PBEsol run on ordered Zn0.5Hg0.5Se [Cmmm] finished: maximum phonon frequency at Γ (simulation cell) = 216.4 1/cm, excess enthalpy over a mechanical mixture of P42/mnm HgSe and P42/mnm ZnSe = 15.47 meV per atom
PET-OMat-S (machine-learned potential) run on Ta6AgAu3 [Amm2] finished: volume = 17.9 Å³/atom
r²SCAN run on La4O4TeS [Cmmm], under biaxial strain of +1.6% in the (100) plane, other dimensions fixed (remark: without LO-TO splitting) finished: highest Γ-point phonon frequency = 522 1/cm
HSE06 run on Ti3VCN3 [Pmm2] finished: calculated band gap Eg = 0.00 eV
HSE06 run on Mg3Cd5S5Te3 [P3m1] finished: calculated band gap Eg = 0.96 eV
PET-OMAD-S (machine-learned potential) run on Ba2Ca2Au4As3P [Cm] finished: enthalpy of formation = -0.90 eV/atom
PBEsol run on HfRhBi [F-43m] finished: electron effective mass = 0.12 m0
PBEsol run on GaB4As2P2Sb [P1] finished: bulk modulus B0 = 124 GPa
PET-OMAD-S (machine-learned potential) run on half-Heusler HfPtGe [F-43m] finished: longitudinal wave velocity of the polycrystalline aggregate = 4.249 km/s, transverse wave speed cT in a polycrystalline solid = 2.121 km/s, elastic Debye temperature θD = 265.6 K
mBJ run on ordered Sn0.5Ge0.5Se2 [C2/m] (remark: doubtful) finished: electron effective mass = 0.41 m0
PBEsol run on Sc2CuAg [P4/mmm] finished: bulk modulus B0 = 95 GPa
PBEsol run on LaCuZn2 [R3m] finished: calculated band gap Eg = 0.00 eV
HSE06 run on SrAgO2 [P4/mmm] finished: calculated band gap Eg = 0.00 eV
LDA (VWN) run on Hf3As4 [I-43d] finished: electronic DOS in a window of about ±0.4 eV centered on the Fermi energy = 0.221 states/eV per atom
SevenNet-0 (machine-learned potential) run on Cd3Se2Te [P3m1], -1.5% (0001) biaxial strain finished: ΔE vs. the undeformed cell = 2.634 meV per atom, average of the two in-plane principal stresses (tension taken as positive) = -0.894 GPa
SCAN run on ZrAgIn [F-43m] finished: enthalpy of formation = -0.28 eV/atom
BEEF-vdW run on Nb2PtAl3 [Cmmm], +2% (001) biaxial strain finished: electronic DOS in a window of about ±0.2 eV centered on the Fermi energy = 0.428 states/eV per atom, ΔE vs. the undeformed cell = 9.340 meV per atom, average of the two in-plane principal stresses (tension taken as positive) = 4.154 GPa
HISS run on Pt2AuHg3 [P4/mmm], pressurized to 3 GPa finished: calculated band gap Eg = 0.00 eV
PBEsol run on Li2AgAsS4 [I-42m], +3% (100) biaxial strain finished: low-frequency dielectric constant = 8.7
HSE06 run on SrMgLa2 [Pmm2] finished: bulk modulus B0 = 20 GPa
r²SCAN run on Ba2HgO3 [R-3m] (remark: without LO-TO splitting) finished: highest Γ-point phonon frequency = 654 1/cm
PBEsol run on WNbGeSi3 [Cm] finished: electronic DOS in a window of about ±0.2 eV centered on the Fermi energy = 0.258 states/eV per atom, Voigt–Reuss–Hill shear modulus = 158.4 GPa, E_VRH = 374.9 GPa, free-carrier plasma energy averaged over all directions = 4.095 eV, orientationally averaged ρλ figure of merit = 18.26 10⁻¹⁶ Ω m², polycrystalline Poisson's ratio ν (Hill average) = 0.183
r²SCAN run on CaO (burnt lime) [P63/mmc] finished: ρ = 3.356 g/cc, mean NN distance = 2.406 Å, lattice constant a = 3.318 Å, unit-cell edge length c = 5.821 Å, average of the 6 shortest interatomic distances from the Ca site = 2.406 Å; vs experiment: CaO (lime, cubic, Fm-3m): density 3.4 g/cm³
GLLB-SC run on SnGe5S2Te4 [Cm], [100] axis strained by +2%, remaining dimensions unchanged finished: calculated smallest direct gap = 0.750 eV
PBEsol run on AlB2PAs2 [Imm2] finished: lowest zone-centre optic mode frequency (negative when imaginary) = 140.9 1/cm
LDA run on Ni2Ge (dinickel germanide) [P63/mmc], -2% (0001) biaxial strain (remark: without LO-TO splitting) finished: highest Γ-point phonon frequency = 341 1/cm
r²SCAN run on WMoSn [I4/mmm] finished: lowest zone-centre optic mode frequency (negative when imaginary) = 66.04 1/cm
HSE06 run on FeB-type hafnium monosilicide, pressurized to 7.5 GPa finished: electronic DOS in a window of about ±0.2 eV centered on the Fermi energy = 0.164 states/eV per atom
PET-OMAD-S (machine-learned potential) run on Pt4Al3Ge [Pm] finished: enthalpy of formation = -0.84 eV/atom
r²SCAN run on GaAl4Sb5 [I-4] finished: lattice constant a = 9.754 Å, unit-cell edge length c = 6.169 Å, ρ = 4.450 g/cc, mean NN distance = 2.667 Å
CHGNet 0.3.0 (machine-learned potential) run on MnCuF6 [R-3] (remark: not the ground state) finished: volume = 12.4 Å³/atom
rVV10 run on KSeS7 [Cm] finished: volume = 27.2 Å³/atom